Simulation summary

r²SCAN with HSE06 band edges gives the point defect Al_Ga in α-Ga₂O₃ (chemical potentials referenced to the elemental phases) (remark: not checked against measurements) a defect formation energy with EF halfway between the VBM and CBM of -2.98 eV and an energetically most favorable charge state, Fermi level halfway between VBM and CBM of 0.00 e.
PBEsol + dilute-defect thermodynamics with r²SCAN vibrations predicts that the point defect Ruᵢ in RuAl (space group Pm-3m) (Ru-Ru split interstitial at an Ru site, axis close to ⟨010⟩) (remark: not checked against measurements; uses lower magnetic states in which it wasn't relaxed) has a log10 of the equilibrium defect concentration per lattice site at 400 °C in the stoichiometric crystal of -38.9, a log10 ceq (per lattice site) at 400 °C, Al-rich by 0.2 at.% of -41.5 and a log10 ceq (per lattice site) at 400 °C, Ru-rich by 0.2 at.% of -36.2.